Simulation summary

At the DFT-LDA level, neutral Vac<sub>Nb</sub> in a sheet of NbS<sub>2</sub> (36-atom cell) shows a N(E) within ~0.4 eV of E<sub>F</sub> of 0.425 states/eV per atom. According to GGA-PBEsol, SnSiSe4 (P21/c) has a N(E) within ~0.4 eV of E<sub>F</sub> of 0.246 states/eV per atom. According to rev-vdW-DF2, neutral Mo<sub>S</sub> (next to 3 Mo) in MoTiS<sub>4</sub> (#187) (24-atom cell) has a N(E) within ~0.4 eV of E<sub>F</sub> of 0.516 states/eV per atom. According to DFT-LDA, a Ba atom occupying a Th lattice site in beta-ThNi₂P₂ (Ba doping level: 25%) has a N(E) within ~0.4 eV of E<sub>F</sub> of 0.411 states/eV per atom. According to r²SCAN, neutral Si<sub>W</sub> in WTaSi<sub>4</sub> (#65) (36-atom cell) has a N(E) within ~0.4 eV of E<sub>F</sub> of 0.214 states/eV per atom. At the GGA-PBE level, N<sub>C</sub> (next to 3 Nb and 3 Ti) in Al<sub>2</sub>NbTi<sub>3</sub>C<sub>2</sub> (#156) (1 in 8) shows a N(E) within ~0.4 eV of E<sub>F</sub> of 0.375 states/eV per atom. At the GGA-PBE level, Na2Mn2CS (P4mm) shows a N(E) within ~0.4 eV of E<sub>F</sub> of 0.581 states/eV per atom, a spin polarisation near the Fermi level of -19.72 % and a highest spin magnetic moment among all atomic sites of 1.436 μ_B. At the rVV10 level, Al<sub>Ge</sub> (site 1 of 2) in Ge<sub>2</sub>InSbTe<sub>5</sub> (#156) (1 in 8) shows a N(E) within ~0.4 eV of E<sub>F</sub> of 0.333 states/eV per atom. According to SCAN, S<sub>N</sub> in rock-salt TiN (#225) (1 in 16) has a N(E) within ~0.4 eV of E<sub>F</sub> of 0.394 states/eV per atom. At the GGA-PBEsol level, neutral Vac<sub>Si</sub> in Sr<sub>5</sub>Si<sub>2</sub>Se (#123) (32-atom cell) shows a N(E) within ~0.4 eV of E<sub>F</sub> of 0.564 states/eV per atom. At the DFT-LDA level, RhPd (P-6m2) shows a N(E) within ~0.4 eV of E<sub>F</sub> of 1.963 states/eV per atom. At the r²SCAN level, Al<sub>Cd</sub> in CdB<sub>4</sub>Sn (#47) (1 in 4) shows a N(E) within ~0.4 eV of E<sub>F</sub> of 0.253 states/eV per atom. According to GGA-PBE, neutral H<sub>i</sub> in ordered Ta<sub>0.25</sub>Nb<sub>0.75</sub> (#225) (32-atom cell) has a N(E) within ~0.4 eV of E<sub>F</sub> of 1.304 states/eV per atom. At the r²SCAN level, Ga<sub>6</sub>PNAs<sub>3</sub>Sb (#8) shows a N(E) within ~0.4 eV of E<sub>F</sub> of 0.066 states/eV per atom. According to PBE+D3(BJ), neutral Cu<sub>Mg</sub> in C15 Cu<sub>2</sub>Mg (24-atom cell) has a N(E) within ~0.4 eV of E<sub>F</sub> of 0.365 states/eV per atom. According to GGA-PBE, O substituting for N (site 1 of 6) in TaW5N6 (P3m1) (16.7% O) has a N(E) within ~0.4 eV of E<sub>F</sub> of 0.694 states/eV per atom.